Computed values

Task: estimate the SevenNet-0+D3(BJ) (machine-learned potential) result for LiSr2PO in P4/mmm.
Answer: bulk modulus B0 59 GPa

Task: estimate the GGA-PBEsol result for RuRh2 in Immm, #71.
Answer: bulk modulus B0 315 GPa

Task: estimate the GGA-PBEsol result for CdPbSTe in Cm, #8.
Answer: bulk modulus B0 58 GPa

Task: estimate the GGA-PBEsol result for Li2Rb2GeO4 in C2/m, #12.
Answer: bulk modulus B0 72 GPa

Q: What does GGA-PBEsol give for MgGa2SiN4 in I-42m?
A: The bulk modulus B0 is 187 GPa.

Q: What does PET-OMAD-S (machine-learned potential) give for CaRbSbI6 in P312, #149?
A: The bulk modulus B0 is 9 GPa.

Task: estimate the MACE-MPA-0 (machine-learned potential) result for ordered Mg0.25Cd0.25Zn0.5Se in R3m, #160.
Answer: bulk modulus B0 48 GPa

Task: estimate the HSE result for IrRuTi4Si4 in C2/m, #12.
Answer: bulk modulus B0 196 GPa

Task: estimate the PET-MAD-S 1.6 (machine-learned potential) result for PbMgCs2Cl6 in Fm-3m, #225.
Answer: bulk modulus B0 30 GPa

Q: What does GGA-PBEsol give for B3P2N in P3m1, #156?
A: The bulk modulus B0 is 198 GPa.

Q: What does HISS+SOC give for ZnY2GeO6 in R3, #146?
A: The bulk modulus B0 is 137 GPa.

Task: estimate the PET-OMat-S (machine-learned potential) result for Ti2MoAlC2 in P63mc.
Answer: bulk modulus B0 179 GPa

Task: estimate the HISS result for β-RbSiH3.
Answer: bulk modulus B0 11 GPa

Task: estimate the HSE12s result for Ta2P3 in P-6m2, #187.
Answer: bulk modulus B0 162 GPa

Q: What does GGA-PBEsol give for V4SiC2P in P-6m2, #187?
A: The bulk modulus B0 is 228 GPa.

Task: estimate the SevenNet-l3i5 (machine-learned potential) result for ZrZnGa2 in P4/mmm.
Answer: bulk modulus B0 100 GPa

Task: estimate the GGA-PBEsol result for Sc4InN5 in I4/m.
Answer: bulk modulus B0 205 GPa

Q: What does GGA-PBEsol give for SnAu2Cd in Pm, #6?
A: The bulk modulus B0 is 93 GPa.

Q: What does GGA-PBEsol give for Mg4AsPN6 in Cm, #8?
A: The bulk modulus B0 is 144 GPa.

Q: What does GGA-PBEsol give for Zn3SSeTe in Imm2, #44?
A: The bulk modulus B0 is 63 GPa.

Task: estimate the GGA-PBEsol result for ordered Sn0.25Si0.375Ge0.375 in Cm, #8.
Answer: bulk modulus B0 68 GPa

Task: estimate the GGA-PBEsol result for Mg4ZnS5 in I4/m.
Answer: bulk modulus B0 81 GPa

Q: What does HSE give for IrNbTaV in F-43m, #216?
A: The bulk modulus B0 is 252 GPa.

Q: What does GGA-PBEsol give for W4ZrSc in F-43m, #216?
A: The bulk modulus B0 is 212 GPa.